First-principles data

Calculations on CH3CH(CH3)OH adsorbed on Mo(110) precovered with 1.1 PhMe per nm² (1.75 nm² cell) with r²SCAN+rVV10//rev-vdW-DF2 (remark: the same calculation in rev-vdW-DF2 missed its lab check on clean surfaces; the clean surface's cell may differ in width) yield a change in adsorption energy from the clean surface (positive if weaker) of 0.17 eV. With RPBE//rev-vdW-DF2, we obtain for SiH3Cl on Si-terminated tetragonal MoSi2(112) with 2.4 (CH3)3CN nm⁻² preadsorbed (1.65 nm² cell) (remark: the same calculation in rev-vdW-DF2 missed its lab check on clean surfaces; the clean surface's cell may differ in width) a change in adsorption energy from the clean surface (positive if weaker) of 0.05 eV. Calculations on atomic Cl adsorbed on Co/Si-terminated CoSi(100) precovered with 0.6 iPr-dad per nm² (1.56 nm² cell, iPr-dad: 1,4-diisopropyl-1,4-diazabutadiene) with rev-vdW-DF2 (remark: this method missed its lab check on clean surfaces; the clean surface's cell may differ in width) yield a change in adsorption energy from the clean surface (positive if weaker) of -0.16 eV. Calculations on Ti(N(CH3)2)3Cp adsorbed on Si-terminated C54-TiSi2(111) precovered with 17.6 Ti per nm² (1.82 nm² cell) with optB88-vdW//rev-vdW-DF2 (remark: the same calculation in rev-vdW-DF2 missed its lab check on clean surfaces; it binds differently on the clean surface) yield a change in adsorption energy from the clean surface (positive if weaker) of -2.20 eV. Calculations on RuCl2(CO)3 adsorbed on the Ru(0001) surface precovered with 10.1 × 10^14 O atoms/cm² (1.59 nm² cell) with rev-vdW-DF2 (remark: this method missed its lab check on clean surfaces; an adsorbed state may be short-lived; it may split as it lands; the clean surface's cell may differ in width; it binds differently on the clean surface) yield a change in adsorption energy from the clean surface (positive if weaker) of 2.31 eV. With RPBE//rev-vdW-DF2, we obtain for Al(C2H5)3 adsorbed on aluminum-terminated RuAl(100) with a precoverage of 3.1 cyclopentadienyl per nm² (1.61 nm² cell) (remark: the same calculation in rev-vdW-DF2 missed its lab check on clean surfaces; the clean surface's cell may differ in width; it binds differently on the clean surface) a change in adsorption energy from the clean surface (positive if weaker) of 0.70 eV. With RPBE//rev-vdW-DF2, we obtain for Sc(Me-amd)Cp2 adsorbed on Al/Sc-terminated Al3Sc(111) precovered with 10.3 Sc per nm² (2.03 nm² cell, Me-amd: N,N'-dimethylacetamidinate) (remark: the same calculation in rev-vdW-DF2 missed its lab check on clean surfaces; the program warned about an electronic state; an adsorbate's ring lies on the surface, and has nearly left its metal; an adsorbed state may be short-lived; it may split as it lands; it binds differently on the clean surface) a change in adsorption energy from the clean surface (positive if weaker) of -1.42 eV. Calculations on CH3CH2O adsorbed on Rh(111) precovered with 1.3 hfac per nm² (1.57 nm² cell, hfac: hexafluoroacetylacetonate) with optB88-vdW//rev-vdW-DF2 (remark: the same calculation in rev-vdW-DF2 missed its lab check on clean surfaces; the clean surface's cell may differ in width) yield a change in adsorption energy from the clean surface (positive if weaker) of -0.28 eV. With optB88-vdW//rev-vdW-DF2, we obtain for Si3H8 adsorbed on the CH3-precovered Si-terminated TaSi2(10-12) surface (7.9 CH3/nm²) (1.53 nm² cell) (remark: the same calculation in rev-vdW-DF2 missed its lab check on clean surfaces; the surface itself rearranges; the layer rearranges into a lower form than its reference; an adsorbed state may be short-lived; it may split as it lands; the layer has a lower arrangement that the search missed; the clean surface was searched harder than the layer; it binds differently on the clean surface) a change in adsorption energy from the clean surface (positive if weaker) of 0.46 eV. Calculations on SiH3Cl on Si-terminated Mo3Si(110) with 17.0 O atoms per nm² preadsorbed (1.35 nm² cell) with r²SCAN+rVV10//rev-vdW-DF2 (remark: the same calculation in rev-vdW-DF2 missed its lab check on clean surfaces; the surface itself rearranges; the layer rearranges into a lower form than its reference; it may split as it lands; the search may have missed a lower arrangement of the layer; may include a further rebuilding of the surface; it binds differently on the clean surface) yield a change in adsorption energy from the clean surface (positive if weaker) of 1.31 eV. With rev-vdW-DF2, we obtain for adsorbed SiCl4 on the Ni-terminated δ-phase Ni2Si(100) slab (lattice parameters b < a < c) with a preadsorbed CO coverage of 5.7 nm⁻² (1.05 nm² cell) (remark: this method missed its lab check on clean surfaces; it binds differently on the clean surface) a change in adsorption energy from the clean surface (positive if weaker) of 0.44 eV. Calculations on Ni(tmeda)Cl2 adsorbed on Ni/Si-terminated NiSi(111) precovered with 3.9 I per nm² (1.54 nm² cell, tmeda: tetramethylethylenediamine) with r²SCAN+rVV10//rev-vdW-DF2 (remark: the same calculation in rev-vdW-DF2 missed its lab check on clean surfaces; it may split as it lands; may be bound too weakly, as this method favours another spin; it binds differently on the clean surface) yield a change in adsorption energy from the clean surface (positive if weaker) of 0.81 eV. With r²SCAN+rVV10//rev-vdW-DF2, we obtain for the HCO adsorbate on the Ir(211) slab with a pre-existing adlayer of 1.6 Cp rings/nm² (1.82 nm² cell) (remark: the same calculation in rev-vdW-DF2 missed its lab check on clean surfaces; the clean surface's cell may differ in width) a change in adsorption energy from the clean surface (positive if weaker) of 0.05 eV. Calculations on atomic H adsorbed on Al-terminated θ-CuAl2(001) precovered with 2.2 hfac per nm² (1.83 nm² cell, hfac: hexafluoroacetylacetonate) with RPBE//rev-vdW-DF2 (remark: the same calculation in rev-vdW-DF2 missed its lab check on clean surfaces; the layer rearranges into a lower form than its reference; the search may have missed a lower arrangement of the layer; the clean surface's cell may differ in width) yield a change in adsorption energy from the clean surface (positive if weaker) of 0.01 eV.